Calculated properties

formula	case	method	remark	overall reaction energy per atom removed [eV]
hexacoordinate site on the (011̄2) face of GaF₃	reaction Ga* + 3 F* + 2 C2H6(g) → Ga vacancy + GaF(C2H5)2(g) + 2 HF(g) at a top Ga atom (originally bonded to 6 F), 2.01 nm² supercell	ωB97M-V//r2SCAN+rVV10	r2SCAN+rVV10 missed its lab check on which materials etch	6.01
fluorinated rutile SnO₂(110) (9.3 F/nm²)	reaction Sn* + 4 F* + iPrOH(g) → Sn vacancy + SnF3(OiPr)(g) + HF(g) at a top Sn atom (originally bonded to 5 O and 1 F), 1.29 nm² supercell	r2SCAN+rVV10	this method missed its lab check on which materials etch; sensitive to the slab's thickness	6.06
MgF₂ (110)	reaction Mg* + 2 F* + 2 H2O(g) → Mg vacancy + Mg(OH)2(g) + 2 HF(g) at a top Mg atom (originally bonded to 5 F), 1.58 nm² supercell	rev-vdW-DF2//r2SCAN+rVV10	r2SCAN+rVV10 missed its lab check on which materials etch	6.78
CuBr (110)	reaction Cu* + Br* + 2 CO(g) → Cu vacancy + CuBr(CO)2(g) at a top Cu atom (originally bonded to 3 Br), 1.78 nm² supercell	ωB97M-V//r2SCAN+rVV10	not checked against measurements; the whole slab distorted, so it may not be the real surface	1.07